## B2 ScIr (Pm-3m), r2SCAN-relaxed structure
PBEsol + Boltzmann transport with a constant mean free path results
remark: the same calculation in r2SCAN missed its lab check
ordinary low-field Hall coefficient R_H at 295 K (negative for electrons): 2.14 ×10⁻¹⁰ m³/C

## the gas-phase reaction GaH3(PH3) → GaH3 + PH3
PBE0-D3(BJ) results
R(Ga-P_LG) in the reactant, LG = leaving group: 2.522 Å
Wiberg-Mayer bond order to the leaving group (total): 0.59
inverse compliance constant of the breaking bond: 51 N/m
Bader fragment charge of the leaving ligand before dissociation: 0.13 e
vertical electronic dissociation energy (unrelaxed fragments): 76 kJ/mol

## gas-phase ligand exchange Mo(CH2CHCH2)Cp(CO)2 + Si2H6 → MoHCp(CO)2 + CH2CHCH2SiH2SiH3
r2SCAN-D4//ωB97X-D3(BJ) results
remark: not checked against measurements
enthalpic barrier at 298 K from infinitely separated reactants along the singlet reaction path: 156.3 kJ/mol

## the gas-phase dissociative ionization e⁻ + SiHClI2 → SiClI2⁺ + H + 2 e⁻
CCSD(T)//ωB97X-D3(BJ) results
remark: not checked against measurements
0 K thermochemical limit for the reaction: 11.02 eV

## P-doped Janus 2H-WSSe monolayer, P on the S sublattice, free-standing
HSE06 results
remark: the carrier is lower when delocalised; such values missed their lab check
E(+1/0) - E_VBM: -0.34 eV
E_CBM - E(+1/0): 2.58 eV
charge-state transition energy E(+1/0) on the absolute vacuum scale: -6.16 eV

## an adatom of N on free-standing monolayer 2H-MoS2
r2SCAN+rVV10 results
remark: the same atoms are lower as another defect; not checked against measurements
binding energy of the free neutral atom to the sheet (positive if bound): 1.13 eV

## TiN(100) (clean surface), reaction Ru(EtCp)(dmpd) → Ru(EtCp)* + dmpd* (Ru(EtCp)(dmpd) = (2,4-dimethylpentadienyl)(ethylcyclopentadienyl)ruthenium) at a full inhibitor layer of acetic acid (bound by AcOH → C2H3O2* + ½ H2; 5.6 per nm²), in-plane cell area 1.78 nm²
optB88-vdW//r2SCAN+rVV10 results
remark: not checked against measurements; from a constrained structure, not a true saddle
transition-state energy relative to the separated reactants: 6.36 eV
change in transition-state energy due to the inhibitor (inhibited − uninhibited, most favorable site on each): 6.37 eV

## monoclinic ZrO2 (P21/c), Sc on Zr's site next to interstitial H, charge 0, C1 symmetry, atom: the defect's H, with 1 O and 1 Sc as neighbours
r2SCAN results
largest wavenumber from the one-atom partial Hessian (rest of the lattice frozen): 3304 cm-1
middle principal Einstein frequency of the atom with the rest of the lattice held fixed: 899 cm-1
ν̃_E (softest axis, all other atoms fixed): 790 cm-1

## bare Ir(111), Cl atom (bonded to Ta) of intact adsorbed TaCl5, coverage 0.98 per nm²
r2SCAN ΔSCF on r2SCAN+rVV10 geometries results
remark: not checked against measurements; a charge-transfer final state, so the main line may lie higher
Cl 2p3/2 BE shift (adsorbate-free surface's work function added, ref. Ta-bound Cl in TaCl5 gas, 2.27 Å from its non-H neighbor): -2.79 eV
final-state (screening) part of the Cl 2p3/2 shift (relative to Cl bonded to Ta in gaseous TaCl5, 2.27 Å from its heavy neighbour, after adding the adsorbate-free surface's work function): -2.00 eV

## fcc Cu Σ5 (210)[001] symmetric tilt grain boundary with Si segregant, taking the place of copper atoms, 3.5 solute atoms per square nanometre
r2SCAN results
remark: the solute changed the boundary's structure
closest Si-Cu approach: 2.26 Å
net Bader charge of the Si solute atom: 0.14 e
additional expansion perpendicular to the boundary plane vs. the clean boundary: 0.01 Å

## the aqueous cleavage of the Ge-Cl bond of Ge(OH)3-Cl by F⁻, 3 further explicit waters, etchant at 1 mol/L, associative path
LC-ωPBE-D3(BJ)/SMD//B3LYP-D4 results
remark: this method missed its lab check
activation free energy at 25 °C (largest rise from the reactants or any earlier minimum): 30.6 kJ/mol
common logarithm of the transition-state theory (TST) rate per bond per second in 1 molar etchant at 25 °C: 7.4

## Al2O3 (amorphous, 7.2 surface OH per nm²), N atom (bonded to N and C, and to Al of the surface) of intact adsorbed benzotriazole, at a coverage of 0.90/nm²
HSE06 ΔSCF on r2SCAN+rVV10 geometries results
remark: its lab check passed, but had no case like this; one small patch, and a learned potential made the glass; the surface is metastable, as it has a lower form
N 1s core-electron binding energy (CEBE) from the adsorbate-free substrate's vacuum level on a scale anchored to one measured line: 405.59 eV

## CsCl-type RuAl Σ3 (112)[1-10] symmetric tilt boundary with Cu replacing Ru, with 4.59 solute atoms per square nanometre
PBEsol + Landauer transport results
remark: the same calculation in r2SCAN missed its lab check on pure metals' clean boundaries; the solute changed the boundary's structure; may not be converged
excess specific resistance relative to the clean boundary: 0.763 fΩ m²
ASR (area-specific resistance): 1.39 fΩ m²
mean electron reflection probability: 65.4 %
Landauer conductance per unit area: 0.4725 ×10¹⁵ S/m²

## C (Fd-3m), Ge on C's site, charge 0, atom: C with 3 C at 1.51 Å and 1 Ge at 1.77 Å, 1.8 Å from the defect
PBEsol ΔSCF on r2SCAN geometries results
remark: such values missed their lab check; r2SCAN's shift here is over 25% off that measured for like bonds
C 1s core-level shift relative to the perfect crystal: -1.03 eV

## interstitial H in amorphous In-Ga oxide (In:Ga = 2:1), 180-atom sample no. 3
HISS results
remark: a learned potential made the glass; the activation energy is too high, to judge by measurements
E_m (long-range, from the deepest site), q = +1: 1.54 eV

## Mo(110) with adsorbed PH2
rev-vdW-DF2 results
Bader charge on the adsorbate (net): -0.60 e
change in work function due to adsorption of one adsorbate per 1.12 nm²: 0.00 eV
maximum harmonic vibrational wavenumber of the adsorbate: 1381 cm-1

## bare (110)-oriented tungsten surface, O atom (in C6H5CoO; bonded to C, and to W of the surface) of the adsorbed product of the step CoCp(CO)2 → Co(C5H5)(CO)* + CO*, at a coverage of 0.88/nm²
r2SCAN+rVV10 results
remark: the product may have lower forms
r(O-C): 1.32 Å
interatomic distance of the O-W bond (adsorbate to substrate): 2.07 Å
vertical position with respect to the top non-H surface atom prior to adsorption: 2.1 Å

## IrAl (Pm-3m), free-standing 0.45 nm thick (100) film, 3 atomic layers, both faces Al-terminated, 300 K, current along [011]
r2SCAN results
remark: not checked against measurements
ballistic conductance per width G/W at -0.2 eV relative to the Fermi level: 4.00 G₀/nm
ballistic conductance per width G/W at -0.1 eV relative to the Fermi level: 4.43 G₀/nm
ballistic conductance per width G/W at +0.1 eV relative to the Fermi level: 5.72 G₀/nm
ballistic conductance per width G/W at +0.2 eV relative to the Fermi level: 6.04 G₀/nm

## gaseous Co(CO)(NO), name: carbonyl(nitrosyl)cobalt
r2SCAN-D4//ωB97X-D3(BJ) results
remark: not checked against measurements
IP_ad: 7.81 eV
EA_v: 1.18 eV
EA_ad: 1.54 eV

## free-standing wurtzite (P6_3mc) AlN(0001) slab with 6 cation layers, (2×2) cell, Cl⁻(ads) on the + face, H⁺(ads) on the − face, 3 of each per 33 Å²
PBEsol on r2SCAN+rVV10 geometries results
remark: not checked against measurements
surface energy σ (mean of both faces, relative to the crystal and free HCl at 0 K): 0.05 J/m²
energy relative to bulk wurtzite (P63mc) and isolated HCl at 0 K: 9.1 meV per cation
reaction energy ΔE per +/− charge pair deposited on the surfaces of the adsorbate-free slab, with HCl as reactant (negative if downhill): -4.936 eV

## hydrogenated amorphous silicon carbon nitride (SiCN:H) with 21 at.% H (model composition Si46N32C26H28), one CO molecule, one cell's bottleneck, 11 Si/7 C/4 N ring, center 1.87 Å from nearest pristine-glass atom, min. contact 2.07 Å (O–H)
PBE0-D3(BJ) on r2SCAN+rVV10 geometries results
remark: not checked against measurements; the glass is a bond-switching model; for the intact gas, which may also react with the glass; counted from a lower form of the glass
diffusion barrier (highest point on the lowest-barrier path through the glass, relative to the lowest-energy site): 0.83 eV

## gas-phase dissociative ionization e⁻ + Al(tBu)Cl2 → AlCl2⁺ + tBu + 2 e⁻
r2SCAN-D4//ωB97X-D3(BJ) results
remark: not checked against measurements
0 K thermochemical limit for the reaction: 10.60 eV

## T-phase (P4mm) BaTiO3 (001) layer between two grounded Pd (001) contacts, 16 cation planes thick, ending in TiO2 below and BaO above, fcc Pd strained to fit the film, abrupt single-domain model, polarized toward the top interface
TASK on r2SCAN+rVV10 geometries results
remark: the same calculation in HSE06 missed its lab check
electron Schottky barrier height with polarization pointing away from the interface: 0.74 eV
electron injection barrier at the electrode to which the polarization points: 0.84 eV
depth of the valence-band maximum below the electrode Fermi level (P away from the interface): 1.89 eV
Schottky barrier for holes Φ_Bp (P toward the contact): 1.79 eV

## isolated system of one neutral silver atom and one neutral gold atom, lowest electronic state found, head-on collision, vs. center-of-mass energy
scalar-relativistic LDA results
remark: not checked against measurements
distance of closest approach at 1000 eV: 0.747 Å
distance of closest approach at 3000 eV: 0.551 Å

## TiO2 anatase, strained (001) film, lattice-matched in plane to CaRuO3, I41/amd structure
PBEsol results
remark: not checked against measurements
frequency of the lowest optical mode at Γ in the 24-atom cell without LO-TO splitting: 63 cm-1
highest zone-centre optical phonon frequency in the 24-atom cell without LO-TO splitting: 788 cm-1

## Ruddlesden-Popper-type Sr3Ti2O7 with zirconium substituting for 2 of the titanium atoms in 2 formula units, lowest arrangement found, stress-free, space group P21/m, the ideal Ruddlesden-Popper cell's axes a ≤ b, single domain at 0 K and fixed strain
r2SCAN+rVV10 with PBEsol's Born charges and ε∞ results
remark: this method missed its lab check; functionals disagree on whether it's polar; its symmetry isn't settled
Tr(ε_static)/3: 45.6
zero-frequency relative permittivity along a: 57.2
zero-frequency dielectric constant for E ∥ b: 57.2
static relative permittivity along the c axis: 22.6

## heavily Sb-doped Si3Ge (P-4m2) with 6.25% substitution on the Ge sublattice (7.5×10²⁰ cm⁻³), non-SOC calculation, ordered alloy host at its undoped r2SCAN lattice constants, periodic neutral impurity array
HSE06 on r2SCAN geometries results
remark: not checked against measurements
energy of the conduction valley at 0.33 of the way from Γ to Z relative to the band edge (undoped host): 0.179 eV
change on doping in the energy of the conduction valley at 0.33 of the way from Γ to Z relative to the band edge: 0.063 eV

## unsupported orthorhombic SnO2(110) film (α-PbO2 type, Pbcn, 3 cation layers), indices in the a, b, c = 4.7, 5.7, 5.2 Å setting, adsorbate-free
r2SCAN+rVV10 results
remark: not checked against measurements
effective CN in cation plane 1, numbered from the surface inward and averaged over both faces: 5.4
effective CN in cation plane 2, numbered from the surface inward and averaged over both faces: 6.0

## amorphous Si3N4 with 4.3×10¹⁴ cm⁻² NH2 and 4.3×10¹⁴ cm⁻² NH, tetrakis(dimethylamido)hafnium adsorbed on a full inhibitor layer of benzotriazole (bound by benzotriazole + NH2* → C6H4N3* + NH3; 3.4 per nm²), in-plane cell area 1.16 nm²
transition-state theory on HSE06-D3(BJ)//r2SCAN+rVV10 results
remark: not checked against measurements; one patch of a glass that a learned potential made; the slab has a lower form; with estimated vibrations
log10 of the rate constant for non-dissociative desorption in s⁻¹ at 150 °C: 11.5
log10 of the rate constant for non-dissociative desorption in s⁻¹ at 250 °C: 13.0

## CaSn (Cmcm), DFT-r2SCAN optimised structure, c_0 < a_0 < b_0
r2SCAN + Boltzmann transport with a constant mean free path results
remark: this method missed its lab check; a component's sign depends on the scattering that is assumed
low-field Hall coefficient R_0 for H ∥ a at T = 295 K: -18.2 ×10⁻¹⁰ m³/C
low-field ordinary Hall constant at 295 K for a field applied along the b direction (positive if hole-like): 0.058 ×10⁻¹⁰ m³/C
weak-field ordinary Hall constant at 295 K for a c-axis field (positive if hole-like): -3.98 ×10⁻¹⁰ m³/C
low-field ordinary Hall constant at 295 K, averaged over field directions (positive if hole-like): -7.36 ×10⁻¹⁰ m³/C

## amorphous SiO2 with 4.1 × 10¹⁴ F atoms/cm², etch step (*O)SiF3 + H2O(g) → *OH + SiF3(OH)(g) (H2O breaking the last Si-O back bond; once the site has reacted with 1 HF), initial d(Si-F) = 1.56, 1.57, 1.57 Å and d(Si-O) = 1.61 Å at the reacting Si, 1.61 Å bond broken, cell area 1.45 nm²
r2SCAN+rVV10 results
remark: one patch of a glass that a learned potential made; one site of one small amorphous model; the surface is metastable, as it has a lower form
newly formed O–H bond distance in the product state: 0.96 Å

## Ir_2 cluster on the clean MgO(100) surface, most favorable stacked or standing-up configuration
r2SCAN+rVV10 results
r_min(Ir-Ir) within the cluster: 2.24 Å
min. distance to a surface oxygen atom: 2.01 Å
total Bader charge of the cluster: -0.30 e
Σm_Hirshfeld over the cluster atoms (spin only): 3.7 Bohr magnetons
metal–support adhesion energy of the whole cluster, with the free cluster held in its adsorbed shape (positive if bound): 2.48 eV